First-principles data

Within DFT-PBEsol, ordered Cd₀.₅Mg₀.₅Se (Cmc2₁, orthorhombic) is found to have a formation energy of -0.8 eV/atom. IrNi₆Au (P4/mmm, tetragonal) was studied in DFT-PBEsol, where its formation energy equals 0.0 eV/atom. Ta4CoAl3 (Cm) was studied in DFT-r2SCAN, where its formation energy equals -0.1 eV/atom. Within PET-OMAD-S+D3(BJ) (machine-learned potential), chalcopyrite copper indium telluride is found to have a formation energy of -0.1 eV/atom. In the lab, CuInTe2 (I-42d) shows a formation enthalpy of -107.1 kJ/mol. Within PET-MAD-S 1.6 (machine-learned potential), AgCd2GaTe4 (Pm) is found to have a formation energy of -0.4 eV/atom. HfZr2VN4 (Cm) was studied in DFT-r2SCAN, where its formation energy equals -1.8 eV/atom. La₆In₂N (Fm3̄m, cubic) was studied in DFT-PBEsol, where its formation energy equals -0.6 eV/atom. Rh₇In (Fm3̄m, cubic) was studied in DFT-PBEsol, where its formation energy equals -0.1 eV/atom. Within DFT (LDA), AgZnIn₂ (R3̄m, rhombohedral) (remark: doubtful: it includes the strain energy of another functional's geometry) is found to have a formation energy of 0.1 eV/atom. Ca6Tl2O (Fm-3m) was studied in DFT-PBEsol, where its formation energy equals -0.9 eV/atom. Within DFT-HSE06, Ti₂VMo₂ (R3̄m, rhombohedral) (remark: doubtful: it includes the strain energy of another functional's geometry) is found to have a formation energy of 0.0 eV/atom. Within DFT-HSE06, Na₃Mn₂AsO₆ (C2/m, monoclinic) is found to have a formation energy of -1.7 eV/atom. MnFe (Pm3̄m, cubic) was studied in DFT (LDA) (remark: doubtful: it includes the strain energy of another functional's geometry), where its formation energy equals 0.1 eV/atom. TiAgSi₂ (P4/nmm, tetragonal) was studied in DFT-r2SCAN, where its formation energy equals -0.2 eV/atom. Tl2SnSeTe (P21/m) was studied in DFT-PBEsol, where its formation energy equals -0.3 eV/atom. Within vdW-DF-cx, Ba₂Au₃Pb₄As (P4̄m2, tetragonal) is found to have a formation energy of -0.4 eV/atom.